First-principles data

Calculations on Sb adatom at a close-packed Rh(100) step with r2SCAN+rVV10 (remark: the program warned about an electronic state; the slab's magnetism may be an artefact) yield a relative energy of the lower-edge step site (terrace = 0) of -0.213 eV.
With r2SCAN+rVV10, we obtain for a t-Hf0.5Zr0.5O2 (100) slab in vacuum (P42/nmc, 8 cation layers) (cations ordered in alternating Hf and Zr planes, 3 NH3 added to each face of the 37 Å² surface cell, Miller indices for a 3.6 × 3.6 × 5.2 Å cell) (remark: not checked against measurements) an ECN of cation layer 1 from each surface, averaged over the two sides of 6.3, an ECN of cation layer 2 from each surface, averaged over the two sides of 7.0, an ECN of cation layer 3 from each surface, averaged over the two sides of 6.7 and an ECN of cation layer 4 from each surface, averaged over the two sides of 6.7.
Calculations on Mg at the coincidence interface of Rh(111) with Ta-terminated WC-type TaN(0001) (one solute atom per 1.00 nm², matched at 16:13 surface cells, rotated by 13.9°, TaN strained by 1.5% and 1.5%) with DFT (PBEsol) (remark: the same calculation in r2SCAN missed its lab check; an idealized interface, with no sites tried inside the TaN; the conductor would break within itself first) yield a change in ideal work of separation per segregant atom, Rice-Wang thermodynamic model, segregant on the Rh fracture surface (negative if embrittling) of -0.73 eV.
Calculations on DMAS/bare ZrN(100) (not dissociated, surface concentration 0.73E14 cm-2) with rev-vdW-DF2 (remark: the same calculation in r2SCAN+rVV10 missed its lab check) yield an energy of adsorption, negative when adsorption is favorable of -1.88 eV.
With r2SCAN+rVV10, we obtain for a short-circuited Mo(110)/wurtzite Al0.67Sc0.33N(0001)/Mo(110) capacitor (8 cation planes thick, ordered alloy with zigzag chains of the rarer cation, bcc Mo strained to fit the film, abrupt single-domain model, with Pt in place of the metal of the electrode's first plane at its top interface, polarized away from the top interface, planes counted from the interface that the polarization points away from) (remark: not checked against measurements; an electrode reconstructed) an average Bader charge of the cations in cation plane 7 of 2.22 e and an average Bader charge of the cations in cation plane 8 of 2.05 e.
Calculations on V at the coincidence-site interface joining Mo(001) to TiN(001) (interfacial solute density of one atom per 0.79 nm², 8:9 surface cells in coincidence at 45°, TiN side strained by -0.7% and -0.7%) with RPBE (remark: not checked against measurements; an idealized interface, with no sites tried inside the TiN) yield an E_seg at the most favorable segregation site, relative to a substitutional site in bulk Mo (negative if bound) of -0.16 eV.
With HSE06 on r2SCAN+rVV10 geometries, we obtain for silicon-doped wurtzite AlN (6.25% of the cation sites) with 2.08% compensating cation vacancies (film orientation (0001), +1% biaxial strain, single quasi-random Al44Si3N48 supercell, lowest unconstrained path located for switching 48 formula units) (remark: not checked against measurements) a polarization switching barrier of 65.3 meV per formula unit.
Calculations on the etch step (*Ge)GeH2F + HF(g) + H2O(g) → *GeH + GeH2F2(g) + H2O(g) (HF breaking the last Ge-Ge back bond, with H2O as the proton's relay) on Ge(111), with one H on each top Ge atom (1.25 nm² cell) with r2SCAN+rVV10 (remark: this method missed its lab check on barriers; a higher saddle may lie on the way; the saddle covers only part of the step) yield a ΔE‡ relative to the adsorbed reactants of 1.57 eV, a ΔE‡ measured from the separated reactants of 0.55 eV and a reverse barrier height measured from the adsorbed product state of 1.10 eV.